## O vacancy near the (11̄00)-oriented 4H-SiC/SiO₂ interface, 1.3 Å from interface 1 in a-SiO₂, coordinated by 2 Si
hybrid DFT (HSE06) results
remark: one site in one model; a metastable level; its rebonding leaves an atom further out short of a bond; not converged with the cell's size; this method missed its lab check
+2/+1 trap level above the valence band edge of 4H-SiC: 0.67 eV
E_CBM − ε(+2/+1) in 4H-SiC: 2.47 eV
Fermi level above the amorphous SiO₂ VBM at which charge states +2 and +1 have equal formation energy: 2.85 eV
trap depth below the conduction band of amorphous SiO₂, +2/+1 transition: 4.62 eV